DFT results

compound  symmetry  case  theory  remark  result  lab value
TaNb2Al  P4/mmm  -  HSE06  -  density of electronic states g(E) within roughly 0.2 eV on either side of the Fermi level 0.443 states/eV per atom; modulus of rigidity (Hill average) 69.93 GPa; Young's modulus (Voigt–Reuss–Hill average) 185.4 GPa; second-order elastic constant C11 255.9 GPa; second-order elastic constant C12 166.1 GPa; second-order elastic constant C13 119.9 GPa  -
La2Mn2O3S2  I4/mmm  -  PBEsol  not the ground state  density of electronic states g(E) within roughly 0.2 eV on either side of the Fermi level 0.399 states/eV per atom; electron spin polarization in an energy window around E_F -26.50 %; modulus of rigidity (Hill average) 29.22 GPa; Young's modulus (Voigt–Reuss–Hill average) 78.09 GPa; second-order elastic constant C11 164.3 GPa; second-order elastic constant C12 57.98 GPa  -
LaNiPdAs2  I-4m2  biaxially strained by +1% in the (110) plane  HSE06  -  density of electronic states g(E) within roughly 0.2 eV on either side of the Fermi level 0.274 states/eV per atom; strain energy per atom 1.934 meV/atom; average in-plane normal stress (+ tensile, − compressive) 1.563 GPa  -
Hf3TaC4  Cmmm  -  PBEsol  -  density of electronic states g(E) within roughly 0.2 eV on either side of the Fermi level 0.194 states/eV per atom; modulus of rigidity (Hill average) 212.9 GPa; Young's modulus (Voigt–Reuss–Hill average) 507.3 GPa; Poisson's ratio ν_H in the Hill approximation 0.191; polycrystalline longitudinal elastic wave velocity v_l 6.454 km/s; speed of sound (shear waves, polycrystal) 3.987 km/s  -
SrNiBr6  R-3m  -  PBEsol  -  density of electronic states g(E) within roughly 0.2 eV on either side of the Fermi level 0.286 states/eV per atom; modulus of rigidity (Hill average) 9.27 GPa; Young's modulus (Voigt–Reuss–Hill average) 23.46 GPa; second-order elastic constant C11 18.17 GPa; second-order elastic constant C12 7.93 GPa; second-order elastic constant C13 19.83 GPa  -
L12 Ni3Sn  Pm-3m  -  SOGGA  -  density of electronic states g(E) within roughly 0.2 eV on either side of the Fermi level 0.694 states/eV per atom; mean Fermi velocity ⟨v_F⟩ 1.511 10⁵ m/s; orientationally averaged unscreened plasma frequency 1.728 eV; orientation-averaged ρλ product 26.44 10⁻¹⁶ Ω m²  -
Ca2PtGaO6  R-3  under 4 GPa  r²SCAN  -  density of electronic states g(E) within roughly 0.2 eV on either side of the Fermi level 0.508 states/eV per atom  -
YHf2N3  P-3m1  -  HSE03+SOC  -  density of electronic states g(E) within roughly 0.2 eV on either side of the Fermi level 0.222 states/eV per atom  -
Hf2SSeTe2  Pm  -  LDA+SOC  -  density of electronic states g(E) within roughly 0.2 eV on either side of the Fermi level 0.178 states/eV per atom  -
BaSr2Zn  P4mm  -  PBEsol  -  density of electronic states g(E) within roughly 0.2 eV on either side of the Fermi level 1.029 states/eV per atom; modulus of rigidity (Hill average) 11.35 GPa; Young's modulus (Voigt–Reuss–Hill average) 27.69 GPa; second-order elastic constant C11 35.84 GPa; second-order elastic constant C12 5.50 GPa; second-order elastic constant C13 9.89 GPa  -
TiPd3  I4/mmm  -  r2SCAN+SOC  -  density of electronic states g(E) within roughly 0.2 eV on either side of the Fermi level 0.469 states/eV per atom; mean Fermi velocity ⟨v_F⟩ 3.792 10⁵ m/s  -
ZrNbAl6  C2/m  -  WC  -  density of electronic states g(E) within roughly 0.2 eV on either side of the Fermi level 0.291 states/eV per atom  -
WPt3  I4/mmm  under 5 GPa  optB86b-vdW  -  density of electronic states g(E) within roughly 0.2 eV on either side of the Fermi level 0.699 states/eV per atom; mean Fermi velocity ⟨v_F⟩ 4.233 10⁵ m/s  -
Hf2IrCu  Fm-3m  in the unit cell of Hf2FeCu  sX-LDA  -  density of electronic states g(E) within roughly 0.2 eV on either side of the Fermi level 0.579 states/eV per atom; mean Fermi velocity ⟨v_F⟩ 4.439 10⁵ m/s  -
Zr4CN3  Cmmm  -  PBEsol  -  density of electronic states g(E) within roughly 0.2 eV on either side of the Fermi level 0.296 states/eV per atom  -
BaMg2Ag2  I4/mmm  -  r²SCAN  -  density of electronic states g(E) within roughly 0.2 eV on either side of the Fermi level 0.521 states/eV per atom  -
TaMoVCrC2  P4mm  +2% strain applied along the [110] axis  LDA+SOC  -  density of electronic states g(E) within roughly 0.2 eV on either side of the Fermi level 0.545 states/eV per atom  -
Hf2TaC2N  I4mm  -  HISS+SOC  -  density of electronic states g(E) within roughly 0.2 eV on either side of the Fermi level 0.207 states/eV per atom  -
ZrVCSi  P-3m1  in the unit cell of TiVCSi  r²SCAN  -  density of electronic states g(E) within roughly 0.2 eV on either side of the Fermi level 0.376 states/eV per atom  -
vacancy-ordered double perovskite Rb2WCl6  Fm-3m  -  LDA  -  density of electronic states g(E) within roughly 0.2 eV on either side of the Fermi level 1.203 states/eV per atom  -
BaCaIr2Ge6  Amm2  under 3 GPa  PBEsol  -  density of electronic states g(E) within roughly 0.2 eV on either side of the Fermi level 0.363 states/eV per atom  -
CoNiTe2O2  P4mm  biaxially strained by +2.4% in the (001) plane  PBEsol+SOC  -  density of electronic states g(E) within roughly 0.2 eV on either side of the Fermi level 0.714 states/eV per atom; largest local spin magnetic moment μ_spin 0.492 μ_B; largest absolute orbital contribution to an atom's magnetic moment 0.077 μ_B  -
BaMg6Al2  P4/mmm  -  OFR2  doubtful  density of electronic states g(E) within roughly 0.2 eV on either side of the Fermi level 0.449 states/eV per atom  -
Y5N4  R-3m  -  r2SCAN+D3(BJ)  -  density of electronic states g(E) within roughly 0.2 eV on either side of the Fermi level 0.299 states/eV per atom  -
AlRuGa  Pmmm  -  PBEsol  -  density of electronic states g(E) within roughly 0.2 eV on either side of the Fermi level 0.359 states/eV per atom; mean Fermi velocity ⟨v_F⟩ 8.200 10⁵ m/s; modulus of rigidity (Hill average) 75.15 GPa; Young's modulus (Voigt–Reuss–Hill average) 192.1 GPa; orientationally averaged unscreened plasma frequency 6.542 eV; orientation-averaged ρλ product 10.09 10⁻¹⁶ Ω m²  -
Nb5In  P4/mmm  -  LDA  -  density of electronic states g(E) within roughly 0.2 eV on either side of the Fermi level 0.801 states/eV per atom  -
Ni2STe  P-4m2  -  PBEsol  -  density of electronic states g(E) within roughly 0.2 eV on either side of the Fermi level 0.816 states/eV per atom; mean Fermi velocity ⟨v_F⟩ 3.382 10⁵ m/s  -
NbTaWMo  Cmm2  -  PBEsol  -  density of electronic states g(E) within roughly 0.2 eV on either side of the Fermi level 0.668 states/eV per atom; mean Fermi velocity ⟨v_F⟩ 6.009 10⁵ m/s; modulus of rigidity (Hill average) 87.61 GPa; Young's modulus (Voigt–Reuss–Hill average) 235.0 GPa; orientationally averaged unscreened plasma frequency 7.468 eV; orientation-averaged ρλ product 7.236 10⁻¹⁶ Ω m²  NbTaWMo (Im-3m): Young's modulus 220 GPa
LaZrN2  R-3m  on the lattice of YZrN2  MS0  -  density of electronic states g(E) within roughly 0.2 eV on either side of the Fermi level 0.221 states/eV per atom; mean Fermi velocity ⟨v_F⟩ 8.499 10⁵ m/s  -
Au2Ni2SnSb  I4mm  -  LDA  -  density of electronic states g(E) within roughly 0.2 eV on either side of the Fermi level 0.648 states/eV per atom  -
PbSi3  P3m1  in the unit cell of SnSi3  LDA  -  density of electronic states g(E) within roughly 0.2 eV on either side of the Fermi level 0.192 states/eV per atom; mean Fermi velocity ⟨v_F⟩ 3.999 10⁵ m/s  -
HfNbAsP  P6_3mc  in the unit cell of HfZrAsP  vdW-DF3-opt1  -  density of electronic states g(E) within roughly 0.2 eV on either side of the Fermi level 0.494 states/eV per atom  -